DFT results

orthorhombic HfSe2 in Fddd / HSE06 / E_f: -1.47 eV per atom
trigonal AgNaCu2Se2 in P-3m1 / WC (remark: doubtful: it includes the strain energy of another functional's geometry) / E_f: -0.30 eV per atom
Re9C2N in P-62m / PET-OMAD-S (machine-learned potential) / E_f: -0.11 eV per atom
tetragonal Pd6FeCoAg4 in I4/mmm / rVV10 (remark: not the ground state; doubtful: it includes the strain energy of another functional's geometry) / E_f: -0.02 eV per atom
tetragonal Hf2NbAl in P4/mmm / SCAN+rVV10 / E_f: -0.22 eV per atom
tetragonal Cd2SnGeP4 in I-4 / LDA / E_f: -0.09 eV per atom
Hf2CoZnGe2 in P3m1 / PBEsol / E_f: -0.53 eV per atom
Zr2HfIn3 in P4/mmm / r2SCAN+SOC / E_f: -0.38 eV per atom